Compound	Space group	Functional	Result
V3MnIr6	P2_1/m, #11	DFT-r2SCAN	DOS at EF with SOC 0.57 per eV per atom; SOC-corrected cohesive energy 6.06 eV/atom
Ni3AuN	Pmmm, #47	DFT-r2SCAN	DOS at EF with SOC 0.59 per eV per atom